| Formula | Space group | System | Functional | Remark | Result |
|---|---|---|---|---|---|
| elementary step *SiCl + *H → *HCl + *Si on the Si-terminated (011) surface of PtSi (b < a < c setting) | - | - | RPBE//rev-vdW-DF2 | - | activation energy Ea (reference: reactants adsorbed separately) 1.91 eV |
| 4H-SiC | P63mc | Ni on Si's site, on the hexagonal site of Si, net spin 2 μB at charge 0 and 3 μB at charge -1 | DD-r2SCAN | such barriers missed their lab check, and real ones can be far lower | Marcus hole-capture barrier, q = -1 0.44 eV |
| formation of SiH3SiH2* and HF* from Si2H6* and F* on the Si-terminated (011) facet of MnP-type RhSi (b < a < c setting) | - | - | RPBE//rev-vdW-DF2 | not checked against measurements; an adsorbate has partly split | reaction energy at infinite separation of the adsorbed species 0.42 eV |
| the first transition state in the aqueous cleavage of the Al-N bond of [Al(OH)3-NH2]⁻ (a cluster model of AlN in an alkali) by H2O2 (keeping its O-O bond) | - | 3 further explicit waters, etchant at 1 mol/L, a path on which the metal first binds the new group; at this point: Al-O forms | ωB97M-V/SMD//B3LYP-D4 | - | Wiberg bond index (WBI) for the Al-N bond to the departing group 0.38; IAO charge on the central Al atom 1.49 e; leaving-nitrogen IAO charge -0.81 e; Wiberg index for the partially formed Al-O bond 0.10 |
| dissociation of adsorbed CH3C(O)CHCCHC into adsorbed CH2C(O)CHCCHC and H on Ir(111) | - | - | harmonic transition-state theory on r2SCAN+rVV10//rev-vdW-DF2 | the same calculation in rev-vdW-DF2 missed its lab check on barriers | log10 of the rate constant of the forward reaction in s⁻¹ at 200 °C 6.4; log10 of the rate constant of the forward reaction in s⁻¹ at 300 °C 7.4; log10 of the rate constant of the forward reaction in s⁻¹ at 400 °C 8.2; base-10 logarithm of the per-site reverse rate constant in s⁻¹ at 300 °C and unit coverages 4.7 |
| α-quartz SiO2 | P3221 | Au_i, charge 0, spin 1/2, about C1 symmetry, nucleus: O with 2 Si at 1.63 to 1.64 Å and 1 Au at 2.33 Å, 2.33 Å from the atom with the most spin | DD-PBE0 on HSE06 geometries | this charge is never the stable one | a_iso(¹⁷O) -35.7 MHz; electron–nuclear dipolar coupling constant T for ¹⁷O (A∥ = A_iso + 2T) -5.21 MHz; e²qQ/h for ¹⁷O -5.43 MHz; spin density integrated over the atom's Voronoi cell 0.035 electrons |
| gaseous GaMe2Cl | - | name: chlorodimethylgallium | ωB97M-V//ωB97X-D3(BJ) | - | carbon 2p content of the orbital vacated by vertical electron removal 56 %; chlorine 3p content of the orbital vacated by vertical electron removal 31 %; root-mean-square orbital radius r_rms of the electron removed by vertical ionization 2.1 angstrom |
| beta-Si3N4 | P63/m | As_N, on the N site with 3 Si neighbours at a mean 1.74 Å, net spin 0 μB at charge -2 and 1 μB at charge -3 | r2SCAN + one-dimensional multiphonon theory with HSE06 coupling | it has rearranged away from the named sites; one charge is never the lowest (negative U); the repulsion is overstated; such values missed their lab check badly, and real capture can be far faster | direct MPE electron capture cross section at 300 K (initial charge -2) 5e-22 cm² |
| bare C54-TiSi2(001) | - | C atom (bonded to 2 F and C) of intact adsorbed hexafluorobutadiene, coverage 0.64 per nm² | PBEsol ΔSCF on r2SCAN+rVV10 geometries | not checked against measurements; the thin slab distorts; the surface is metastable, as it has a lower form; at best metastable, as a reacted form is lower | binding-energy shift ΔEB of the C 1s level from that of C bound to 2 F and one C in gaseous C4F6 after addition of the adsorbate-free surface's work function φ -3.12 eV |
| zinc-blende GaAs | - | H_i-H_i, charge 0, Cs but nearly D2d symmetry | RPBE at r2SCAN's lattice | - | H-H bond distance at the defect in a 64-site cell with one k-point 0.756 angstrom |
| AlH2F adsorbed on the Rh (111) facet | - | - | detailed balance with unit sticking on RPBE//rev-vdW-DF2 | the same calculation in rev-vdW-DF2 missed its lab check on binding energies; a bond is so stretched that an adsorbate may be little more than its pieces | log10(k_des/s⁻¹) at 200 °C -14.4; log10(k_des/s⁻¹) at 300 °C -9.1; log10(k_des/s⁻¹) at 400 °C -5.4 |
| amorphous InGaZnO4 | - | O atom (neighbours Ga at 1.85 Å (which has 4 O), Ga at 1.90 Å (3 O), Zn at 2.27 Å (5 O), In at 2.36 Å (5 O); 2.69 Å from the defect) at an O vacancy (charge +1; the missing O was bonded to 2 In and 1 Ga; nearest metals Ga at 1.9 Å, In at 2.1 Å, In at 3.0 Å, Ga at 3.7 Å and Ga at 3.7 Å) | HSE06 on r2SCAN geometries | not checked against measurements; a learned potential made the glass; it may ionize in a larger cell; this form is never the stable one in HSE06 | ¹⁷O a_iso -140 MHz; principal value of A(¹⁷O) with the smallest magnitude -126 MHz; intermediate-magnitude principal value of the ¹⁷O hyperfine tensor -126 MHz; principal ¹⁷O hyperfine coupling constant of largest magnitude -168 MHz |
| gaseous SiH3(OAc)⁺ | - | doublet, in loosely held pieces, cation of: (acetato)silane | ωB97X-D3(BJ) | - | closest Si-H distance 1.462 angstrom; closest Si-O distance 1.753 angstrom |
| gaseous SnCl3(OtBu) | - | name: (tert-butoxo)trichlorotin | ωB97M-V//ωB97X-D3(BJ) | the ion is at best metastable | E(cation, optimized) − E(cation, neutral geometry) -0.79 eV |
| gas-phase reaction Al(C2H5)F2 → AlHF2 + C2H4 | - | - | ωB97M-V//PBE0-D3(BJ) | this method missed its lab check | reaction enthalpy ΔrH at T = 298 K 126.6 kJ/mol |
| bixbyite In2O3 | - | v_O-H_i, net spin 1 μB at charge +2 and 0 μB at charge +1, in a metastable form at charge +1 | HSE06 | one charge is never the lowest (negative U); the pair isn't bound at some charges | generalised configuration coordinate offset ΔQ between the +2 and +1 charge states 3.06 amu^½ Å; largest atomic displacement between the +2 and +1 charge states 0.16 angstrom |
| dissociation of adsorbed CCHCHCHC into adsorbed CCHCHCC and H on Al/Ni-terminated NiAl(110) with 8.5 preadsorbed O atoms per nm² | - | 0.94 nm² cell | rev-vdW-DF2 | the surface itself rearranges; the layer rearranges into a higher form than its reference, and a lower one may exist | breaking C-H bond distance at the TS 1.49 angstrom; absolute value of the transition-state imaginary frequency, frozen slab 1104 1/cm; net Bader charge of the adsorbate at the transition state -2.35 e; ZPE correction to the forward barrier -0.20 eV |
| one Na atom on free-standing monolayer 1H-MoS2 with three empty S columns about one ring | - | - | r2SCAN+rVV10 | not checked against measurements | penetration barrier through the sheet from the landing site 4.18 eV |
| amorphous SiBCN with 8 at.% H (Si28B24N54C8H10 model) | - | one CO2 molecule, at one cell's bottleneck, in a ring of 7 Si, 4 B, 1 C and 10 N atoms, centred 2.17 Å from the nearest atom of the undisturbed glass, closest contact O to H 2.05 Å, at the transition state | r2SCAN+rVV10 | the glass is a bond-switching model; for the intact gas, which may also react with the glass | 7th highest harmonic vibrational wavenumber of the guest in the rigid glass 170 1/cm; 8th highest harmonic vibrational wavenumber of the guest in the rigid glass 110 1/cm |
| Pd5ZnP | P4/mmm | r2SCAN structure | HSE06 | - | areal ballistic conductance for transport normal to the (001) plane 0.512 ×10¹⁵ S/m²; areal ballistic conductance for transport normal to the (100) plane 0.401 ×10¹⁵ S/m²; areal ballistic conductance for transport normal to the (110) plane 0.442 ×10¹⁵ S/m²; areal ballistic conductance for transport normal to the (101) plane 0.464 ×10¹⁵ S/m²; areal ballistic conductance for transport normal to the (111) plane 0.470 ×10¹⁵ S/m² |
| polar orthorhombic (Pca21) HfO2 with Yb on 6.25% of the cation sites and compensating vacancies on 1.56% of the O sites | - | stress-free, one quasi-random Hf30Yb2O63 cell, uniform polarization reversal through the tetragonal structure | r2SCAN+rVV10 | not checked against measurements; the tetragonal structure is distorted | energy barrier for polarization reversal 65.6 meV per formula unit; reaction energy of polarization switching, E_final − E_initial, without dopant rearrangement 12.9 meV per formula unit; switched charge density along c divided by two (Ps) 49.7 μC cm⁻² |
| tetragonal perovskite BaTiO3 | - | Cr_i | HSE06 | the perfect host is probably unstable at 0 K; a lower state may be missing; less sure for a partly filled d or f shell; a charge may not be stable; the host's gap is unsure; this method missed its lab check | transition level (5+/4+) above Ev 0.34 eV; transition level (5+/4+) below Ec 3.02 eV; transition level (4+/3+) above Ev 0.35 eV; transition level (4+/3+) below Ec 3.02 eV |
| the gas-phase dissociative electron attachment e⁻ + ZnHMe → ZnH⁻ + CH3 | - | - | CCSD(T)//ωB97X-D3(BJ) | not checked against measurements | thermochemical threshold Eth(0 K) 2.38 eV |
| Cu(100) slab, initially bare, with O surface coverage of 11.8 atoms per square nanometre | - | reaction O(g) → O(surface), 1.01 nm² cell | rev-vdW-DF2//r2SCAN+rVV10 | r2SCAN+rVV10 missed its lab check; a rebuilt layer, which a real surface needn't reach | coverage-averaged reaction energy, 0 → this coverage -4.63 eV |
| gas-phase reaction SbH2(NiPr2) → SbH3 + iPrN=CMe2 | - | - | transition-state theory on ωB97M-V//PBE0-D3(BJ) | not checked against measurements | log10[k∞(200 °C)/s⁻¹] -15.7; log10[k∞(300 °C)/s⁻¹] -10.6; log10[k∞(400 °C)/s⁻¹] -7.0 |
| a-Ga-Zn-O (cation ratio Ga:Zn = 1:1) | - | Ga atom (neighbours O at 1.86, 1.91 and 2.07 Å; nearest metal Zn at 3.17 Å; 1.57 Å from the defect) with the most spin in its sphere at an O vacancy (charge +1; the missing O was bonded to 2 Ga and 1 Zn; nearest metals Ga at 1.6 Å, Zn at 2.6 Å, Ga at 2.7 Å, Ga at 3.1 Å and Zn at 3.2 Å) | LAK on r2SCAN geometries | not checked against measurements; a learned potential made the glass; the isotropic part lacks core polarization; this form is never the stable one in HSE06 | ⁶⁹Ga isotropic HFC constant 4385 MHz; principal hyperfine parameter Aii(⁶⁹Ga), smallest by absolute value 4308 MHz; ⁶⁹Ga hyperfine coupling Ayy (intermediate-magnitude principal value) 4309 MHz; largest-magnitude principal component of the gallium-69 hyperfine interaction 4539 MHz |
| the aqueous cleavage of the Sc-O bond of Sc(OH)2(H2O)-OSc(OH)2(H2O) (a cluster model of Sc2O3) by H2O2 (keeping its O-O bond) | - | 3 further explicit waters, etchant at 1 mol/L, a path on which the metal first binds the new group | LC-ωPBE-D3(BJ)/SMD//B3LYP-D4 | this method missed its lab check; the change with temperature is unreliable; the metal has fewer neighbors than in many solids, so may react far more easily than its film; the metal may hold too few waters; ωB97M-V's barriers on metals are below measured ones; forms with a further bridge, which can be much lower, were left out | log10 k (Eyring, per bond, k in s⁻¹, 80 °C, 1 M etchant) 6.1 |
| the reaction Al(iPr-amd)I* → AlI* + iPr-amd* on Al/Co-terminated CoAl(110) | - | iPr-amd: N,N'-diisopropylacetamidinate | harmonic transition-state theory on r2SCAN+rVV10//rev-vdW-DF2 | the same calculation in rev-vdW-DF2 missed its lab check on barriers; the program warned about an electronic state; the barrier may be far too high, as the path may not begin at the reactant's lowest pose; the slab's lower magnetic state isn't used | base-10 logarithm of the per-site reverse rate constant in s⁻¹ at 300 °C and unit coverages 7.8 |
| gas-phase reaction BH2(nPr) → BH + C3H8 | - | - | ωB97M(2)//PBE0-D3(BJ) | not checked against measurements | reaction enthalpy ΔHr at T = 298 K 357.0 kJ/mol |
| the gas-phase dissociative ionization e⁻ + TaF4(SMe) → TaF3(SMe) + F⁺ + 2 e⁻ | - | - | ωB97M-V//ωB97X-D3(BJ) | not checked against measurements | thermochemical threshold Eth(0 K) 23.34 eV |
| SiN(CH3)2* → N(CH3)2* + Si* step on the Si-terminated CoSi2(111) slab | - | - | rev-vdW-DF2 | not checked against measurements | reaction energy at infinite separation of the adsorbed species 0.04 eV |
| wurtzite AlN(0001) capacitor with Ti(0001) electrodes under short-circuit boundary conditions | - | 8 cation planes thick, hcp Ti strained to fit the film, single domain | r2SCAN+rVV10 | the same calculation in HSE06 missed its lab check; the electrode is strained by up to 5.9%; an interface reacted | electron Schottky barrier height with polarization pointing away from the interface 2.10 eV; Φn (P pointing toward the interface) 3.21 eV; Φp (P pointing away from the interface) 2.86 eV; Φp (P pointing toward the interface) 1.75 eV |